Calculated properties

1. CO2 surface species on a CoSi2(111) slab with silicon termination: rev-vdW-DF2 smallest bond length between O of the adsorbate and Si of the surface 1.83 Å, smallest bond length between C of the adsorbate and Co of the surface 1.87 Å, smallest bond length between C of the adsorbate and Si of the surface 2.29 Å, O–C bond length in the adsorbate 1.31 Å